Calculated properties

lead calcium hafnium oxide (PbCaHf2O6) [#123], external pressure of 6 GPa by GGA-PBE (remark: doubtful) => harmonic average of the effective mass of holes over crystal directions 0.512 m_e